- α-GaN, point defect V_{N}, charge +2, spin 1/2, about C3v symmetry, nucleus: Ga with 3 N at 1.89 to 1.90 Å, with the most spin, mean of 3 alike: HSE06 hybrid DFT (remark: this charge is never the stable one; the isotropic part lacks core polarization) ⁶⁹Ga isotropic hyperfine coupling 68.2 MHz, ⁶⁹Ga anisotropic hyperfine parameter b (A∥ = a + 2b) 27.5 MHz